First-principles data

r2SCAN meta-GGA gives a neutral P vacancy (next to 4 B) in Al2B4N3P3 (C222) (48-atom cell, from the pure elements) a formation energy E_f of 2.5 eV.

DFT (PBEsol) predicts that neutral V(Sr) in Sr4Au3Bi (I4/mmm, no. 139) (32-atom supercell, referenced to the pure elements) has a formation energy E_f of 1.9 eV.